Calculated properties

crystal, symmetry, system, theory, result, experimental value
Pb3CdSe4, "Cmmm, #65", -, r2SCAN+rVV10, formation energy per atom -0.6 eV atom⁻¹, -
Mn5O8, "C2/m, #12", -, r²SCAN, D_calc 5.00 g/cm3; energy above the lowest-energy combination of other phases -9 meV atom⁻¹; cohesive energy (E_coh) 5.06 eV atom⁻¹, "density = 4.85 g/cm³ (monoclinic, 293 K)"
Mg2AsN3, "Cmc2_1, #36", start: r²SCAN, G0W0@r2SCAN, minimum direct G0W0 band gap (r2SCAN starting point) 4.84 eV; smallest vertical gap minus band gap by single-shot GW on r2SCAN orbitals 0.11 eV, -
wurtzite-stannite Cu2ZnSnS4, -, -, phonons at Γ and the response to a field (r2SCAN), low-frequency dielectric constant used as input to AMSET 11.1; effective polar optical phonon energy 35 meV, -